hybrid DFT (HSE06) gives K3 Na1 P14 Zn1 in #1 a theoretical energy band gap of 2.87 eV. DFT (r2SCAN) predicts that Co1 Fe2 Ni1 in #225 has an atomic volume of 11.4 Å³/atom. Boltzmann equation in r2SCAN gives β-CdTeO3 (temperature: 300) a mean relative phonon linewidth at room temperature (r2SCAN) of 5.4 % and an off-diagonal share of κ_lat at room temperature with the r2SCAN meta-GGA of 47 %. DFT (r2SCAN) predicts that fluorite-type AuGa2(331) has a surface energy σ of 0.78 J m-2. r2SCAN+rVV10 gives Rh2 Te4 Zn1 in #227 a magnetic moment of 0.00 μB per atom. r2SCAN+rVV10 predicts that Cu3 S3 Se1 V1 in #36 has a κ_L along a at room temperature (BTE, r2SCAN) of 9.22 W m⁻¹ K⁻¹, a lattice thermal conductivity along the b axis at room temperature (BTE, r2SCAN) of 9.56 W m⁻¹ K⁻¹, a lattice thermal conductivity along the c axis at room temperature (BTE, r2SCAN) of 8.82 W m⁻¹ K⁻¹, a Λ at κ_cum/κ_L = 0.5 (r2SCAN phonon BTE, 300 K) of 147.0 nm, a κ_L (avg., isotopically pure, 300 K, r2SCAN-BTE) of 9.40 W m⁻¹ K⁻¹ and a four-phonon (4ph) share of scattering among the phonons responsible for heat transport at room temperature from the Peierls–Boltzmann equation in r2SCAN of 13.4 %. HSE06 without dispersion (on r2SCAN+rVV10's structures) predicts that I3 Tc1 in #59 (scheme: MBD-FI, parts: chains) has an inter-chain binding energy per unit length from dispersion-uncorrected HSE06 of -17 meV/Å. DFT (r2SCAN) predicts that Ag4 Ge1 Li5 Sb2(10-11) in #156 has a surface energy σ of 0.57 J m-2. DFT (r2SCAN) gives Ag2Au4Bi in Cmcm a mass density of 14.62 g/cm^3, a ΔE vs. competing phases of 44 meV per atom, a cohesive energy of the solid of 3.11 eV per atom and a Fermi-level density of states of 0.34 per eV per atom. DFT (r2SCAN) gives Cu32 Ga1 Ge3 Li16 Si12 in #107 a width of the photon-energy interval showing hyperbolic behaviour of 0.00 eV, a C* value in CIELAB colour space of 24, a L* value of 65, an a* value of 21, a CIELAB yellow-blue coordinate b* of -11 and a smallest principal value of ħω_p of 4.67 eV. DFT (r2SCAN) predicts that Al1 Au1 Cd2 S4 in #121 has an atomic volume of 23.0 Å³/atom. DFT (PBEsol) predicts that Ca1 Ge2 S2 in #164 has a mass density of 3.45 g/cm^3, a ΔE vs. competing phases of 43 meV per atom and a Fermi-level density of states of 0.02 per eV per atom. r2SCAN+U gives FeZr2(PO4)3 in R-3c an atomic volume of 13.8 Å³/atom. r2SCAN, without spin-orbit coupling, over all directions predicts that Ac1 Cr1 S3 in #62 has an average electron effective mass of 0.94 m₀. DFT (r2SCAN) predicts that SrPo3 in I4/mmm has an atomic volume of 39.9 Å³/atom. DFT (r2SCAN) gives N5 Sc4 Ta1(31-2) in #12 a work function Φ of 2.17 eV. DFT (r2SCAN) predicts that C4 La2 Mg1 in #127 has a B_0 of 99 GPa. hybrid DFT (HSE06) predicts that Ag2 F8 Mg1 in #124 has a theoretical energy band gap of 3.16 eV. PBE0 predicts that F4 H2 K1 Mg2 Na1 in #71 has an atomic volume of 12.1 Å³/atom. DFT (r2SCAN) gives Co2 Mn1 Sc1 in #225 a magnetic moment of 1.10 μB per atom. DFT (r2SCAN) gives Ca2 O9 Sr6 Y1 in #164 a line resistivity at 8 nm linewidth and 300 K (square cross-section, r2SCAN with any spin-orbit coupling correction) of 123.0 micro-ohm cm, a r2SCAN Drude scattering time τ of electrons at room temperature, including any SOC correction of 9.4 fs, a r2SCAN Ziman electron-phonon resistivity at 77 K, SOC-corrected where applicable of 11.51 micro-ohm cm, an unscreened plasma frequency (r2SCAN, spin-orbit corrected where applicable) of 2.01 eV, a temperature coefficient of resistivity (TCR) due to electron-phonon scattering at room temperature of 0.406 % per K and a resistivity along the most resistive direction divided by that along the least resistive (r²SCAN, any spin-orbit correction included) of 10.98. DFT (r2SCAN) predicts that Ba1 Br2 O6 in #205 has a clamped-ion permittivity ε_∞ computed with the r2SCAN functional of 3.04. strained cells' stresses (r2SCAN+rVV10) gives Cu1 Ir1 Li1 Rh1 Sn2 Zr2 in #160 (temperature: 600, bands: hse06, carriers: holes, doping: 19) a P-wave modulus (AMSET input) of 224 GPa. Boltzmann equation in PET-MAD, on a structure that the potential relaxed and DFT didn't gives Lu2 O3 in #167 (temperature: 300) a MLIP-BTE ⟨κ_lat⟩ at room temperature of 14.48 W m⁻¹ K⁻¹, a κ_L along the highest-κ_L direction (BTE, MLIP, 300 K) of 15.08 W m⁻¹ K⁻¹, a κ_L along the lowest-κ direction at room temperature (MLIP, BTE) of 14.18 W m⁻¹ K⁻¹, a highest-to-lowest directional ratio of lattice thermal conductivity κ_l at room temperature obtained by solving the BTE with a machine learning potential (MLP) of 1.06, an isotropic average of κ_l at room temperature in the absence of isotopic disorder (MLFF-based Boltzmann transport calculation) of 14.48 W m⁻¹ K⁻¹ and a phonon ⟨Γ/ω⟩ at room temperature (MLIP, BTE) of 1.79 %. In experiments on Lu2 O3 (Ia-3), the thermal conductivity is 12.6 W/(m K) (single crystal, undoped).